First-principles data

r2SCAN+rVV10 predicts that N adsorbed on clean Rh(111), coverage 1.3 nm⁻² (0.75 nm² cell) (remark: from a provisional projection; its electronic state is in doubt; r2SCAN+rVV10's magnetism here may be an artefact) has a mean N-Rh ICOHP (added N bonded to 3 Rh, in an hcp hollow) of -5.04 eV and a mean N-Rh bond order ICOBI (added N bonded to 3 Rh, in an hcp hollow) of 0.77.